Simulation summary

Crystal; Symmetry; Functional; Result
ilmenite-type TlSbO3; -; r2SCAN + SOC; r2SCAN-calculated gap including spin-orbit effects 2.71 eV
ordered Hf0.75Ti0.25P; P3m1; r²SCAN; incompressibility 148 GPa